First-principles data

Q: What does r2SCAN give for a slab model of the (010) surface of AcLaS4 (≈8-Å-thick layer, indices in the ordered crystal's lattice basis)?
A: The electron affinity (EA) is 2.72 eV.

Task: estimate the r2SCAN result for the (010) InAlTe3 surface in P21/c (12.2 Å slab).
Answer: electron affinity (EA) 4.60 eV

Q: What does SOGGA give for the (010) MgLu2TiO6 surface in P21/c (11.1 Å slab)?
A: The electron affinity (EA) is 2.86 eV.

Q: What does HSEsol+SOC give for the (101) surface of LaZnPO in P4/nmm (7.3 Å film)?
A: The electron affinity (EA) is 1.39 eV.